Computed values

When K2MgPd2 (space group P4/nmm, #129) (wavelength: 633, thickness: 10) is calculated with r²SCAN, the average 400–700 nm optical absorption per particle volume for a small spherical nanoparticle in water is 63.6 μm² per μm³, the average 700–1350 nm optical absorption per particle volume for a small spherical nanoparticle in water is 14.2 μm² per μm³ and the imaginary part of the interband dielectric function averaged over 800–2500 nm is 10.5.

We ran vdW-DF3-opt2 on InMoS2 (space group P-6m2, #187) and found that its mean atomic volume is 20 A^3/atom.

We ran r²SCAN on NbOI2 (niobium oxide diiodide) (space group C2, #5) and found that its effective mass of electrons is 0.73 m0.

We ran r²SCAN+rVV10, averaged at 300 K on CdSbSe2I (space group C2/m, #12) and found that its average hole effective mass is 0.795 m0.